* a Si dangling bond (backed by three Si) near the interface of SiO2 on Si(001), 0.7 Å into the Si from interface 2, total charge 0, reaction: Si-H → bare Si + H on a nearby anion: DFT-HSE06 (remark: one path at one site in one model; this method missed its lab check) forward barrier 2.39 eV, reverse barrier 0.06 eV, reaction energy (final less initial state) 2.32 eV
* single-layer WSe₂ capped with one H-WSTe layer (S-W-Te, Te outermost) in AbA-BaB stacking order, stacking order: bottom → top, anions: uppercase, in-plane lattices: strained to match: rev-vdW-DF2 (remark: not checked against measurements) electrostatic potential step (vacuum above minus below) 1350.1 mV, interlayer shear mode of rigid layers 14.5 cm-1, interlayer breathing mode of rigid layers 27.2 cm-1